Computed values

H_fcc/Ru(0001) at θ_H = 1, N atom (in C12H31MoN4, which has no bond to the surface; bonded to C and Mo; one of 2 alike) of reacted Mo(NtBu)2(NMe2)2 (turned into C12H31MoN4 (with H from the slab, with no bond to the surface)), adsorbate coverage of 0.63 per nm²; r2SCAN ΔSCF on r2SCAN+rVV10 geometries (remark: not checked against measurements; other products may be lower); initial-state part of the N 1s shift (relative to N bonded to C and Mo in gaseous Mo(NtBu)2(NMe2)2, after adding the adsorbate-free surface's work function): 2.40 eV